Computed values

r2SCAN meta-GGA predicts that Pb substituting for Bi in Cu4Sn3Bi (Pmm2) (1 in 4) has a density of states within about 0.4 eV of the Fermi energy of 0.338 states/eV per atom. HISS gives the (100) surface of Sr4CaS5 (I4/mmm) (6.3 Å film) an electron affinity (EA) of 2.1 eV. DFT (PBEsol) predicts that a (110) thin film of Cs₂Rh₂NiS₄ (ca. 8 Å thick, in the ordered crystal's own setting) has a magnetic moment of 0.1 μB/atom. DFT (PBEsol) gives the (110) surface of HoCu2In (Fm-3m) (9.2 Å film) a surface formation energy of 1.2 J m⁻². r2SCAN meta-GGA gives Ta substituting for Sn in Sr2SnO4 (P42/ncm) (1 in 4) a lattice parameter a of 5.800 Å and an average bond length at the dopant site (6 nearest neighbors) of 2.008 Å. HSE06+D3(BJ) gives trigonal HfTi₂Te₆ (P-31m) (remark: doubtful: it includes the strain energy of another functional's geometry) a formation energy referenced to the P-3m1 phases of TiTe₂ and HfTe₂ of 13.07 meV per atom. HSE06 hybrid DFT predicts that a neutral interstitial H atom (Hᵢ) in trigonal PdZn₂F₆ (P-31m) (27-atom simulation cell) (remark: doubtful: a missing or small moment may come from starting with too little spin, or none) has a density of states within about 0.4 eV of the Fermi energy of 0.260 states/eV per atom. r2SCAN meta-GGA predicts that a Sr-for-Y substitution (Sr_{Y}) in rhombohedral YPt₃Ga₃ (R-3) (substituted fraction x = 1/4) has a density of states within about 0.4 eV of the Fermi energy of 0.232 states/eV per atom. r²SCAN+SOC predicts that the orthorhombic LaYIrGa(010) surface (Amm2) (8.3 Å thin film) has a work function φ of 2.8 eV. r2SCAN meta-GGA gives a Bi-for-Po substitution (Bi_{Po}) in cubic La₄PoTe₃ (Pm-3m) (substituted fraction x = 1/4) a lattice parameter a of 6.536 Å, an average bond length at the dopant site (6 nearest neighbors) of 3.227 Å and a volumetric strain based on volume per atom of 0.119 %. DFT (PBEsol) predicts that the cubic Ir₃Rh(111) surface (Pm-3m) (17.6 Å thin film) has a surface formation energy of 2.6 J m⁻². DFT-LDA predicts that the orthorhombic VPd₅(100) surface (Cmmm) (5.8 Å thin film) has a calculated energy gap of 0.0 eV.